compound & system & functional & remark & result \\
\hline
pristine (010) facet of Pnma NiSi (smallest lattice constant b) & surface Ni atom (bonded to 4 Si, and to Cl of the adsorbate; 0.2 Å above the adsorbate-free surface's top heavy atom; one of 2 alike) beside intact adsorbed SiMeCl3, coverage = 0.89/nm2 & r²SCAN on r²SCAN+rVV10 geometries & the thin slab distorts; the surface is metastable, as it has a lower form; at best metastable, as a reacted form is lower & Ni Bader charge (ground state) -0.31 e; atoms-in-molecules (AIM) charge on Ni with the core vacancy present and its charge counted 0.05 e; range of initial-state Ni 2p3/2 core-level shifts among like atoms (max − min) 0.06 eV \\
pristine NiAl (110) facet & surface Ni atom (bonded to H, 6 Al and 4 Ni; 0.1 Å below the adsorbate-free surface's top heavy atom; one of 2 alike) beside adsorbed atomic H, coverage = 1.08/nm2 & r²SCAN on r²SCAN+rVV10 geometries & - & Ni Bader charge (ground state) -1.42 e; atoms-in-molecules (AIM) charge on Ni with the core vacancy present and its charge counted -0.66 e \\